| compound | system | method | remark | result |
|---|---|---|---|---|
| SiO2(101) surface (α-cristobalite) bearing 4.9 OH/nm² as single silanols | reaction O-HfCl3* + tBuOH → O-HfCl2(OtBu)* + HCl (co-reactant's ligand exchange; following O-H* + HfCl4 → O-HfCl3* + HCl; the grafted Hf is bonded to one O and one OH of the surface), surface supercell of 1.63 nm² | r²SCAN+rVV10 | - | Bader charge of the reacting Hf atom at the transition state 2.61 e; Bader charge of the reacting Cl atom at the transition state -0.69 e; Bader charge of the reacting O atom at the transition state -1.20 e; Bader charge of the reacting H atom at the transition state 0.58 e |
| amorphous HfO2 with 6.7 OH/nm² | reaction C6H15OSi* + H* → C6H16OSi at a full inhibitor layer of butyl(dimethylamino)dimethylsilane (bound by SiMe2(nBu)(NMe2) + H* → SiC6H15* + C2H7N; 2.5 per nm²), supercell area of 1.19 nm² | r²SCAN+rVV10 | crowded by its periodic images; one patch of a glass that a learned potential made | Bader charge of the reacting Hf atom at the transition state 2.71 e; Bader charge of the reacting H atom at the transition state 0.62 e |
| amorphous Si3N4 with 4.3 NH2 and 4.3 NH per nm² | reaction N-H* + Hf(NMe2)4 → N-Hf(NMe2)3* + HNMe2 (Hf(NMe2)4 = tetrakis(dimethylamido)hafnium) at a full inhibitor layer of butylamine (bound by BuNH2 → C4H11N*; 1.7 per nm²), less one molecule per cell,, 1.16 nm² cell | r²SCAN+rVV10 | one patch of a glass that a learned potential made; the slab has a lower form | Bader charge of the reacting Hf atom at the transition state 2.52 e |
| clean (111) surface of copper | reaction Hf(OtBu)4 → Hf(OtBu)3* + OtBu* (Hf(OtBu)4 = tetrakis(tert-butoxo)hafnium) at a full inhibitor layer of acetylacetone (enol) (bound by Hacac → C5H7O2* + ½ H2; 2.7 per nm²), less one molecule per cell,, supercell area of 1.48 nm² | r²SCAN+rVV10 | an unconfirmed saddle; the inhibitors move aside, over an unknown barrier | Bader charge of the reacting Hf atom at the transition state 2.70 e; Bader charge of the reacting O atom at the transition state -1.13 e |
| clean (0001) surface of ruthenium | reaction HfCpCl3 → Hf(C5H5)Cl2* + Cl* (HfCpCl3 = trichloro(cyclopentadienyl)hafnium) at a full inhibitor layer of butanethiol (bound by BuSH → C4H9S* + ½ H2; 5.7 per nm²), less one molecule per cell,, supercell area of 1.57 nm² | r²SCAN+rVV10 | the inhibitors move aside, over an unknown barrier | Bader charge of the reacting Hf atom at the transition state 2.06 e; Bader charge of the reacting Cl atom at the transition state -0.55 e |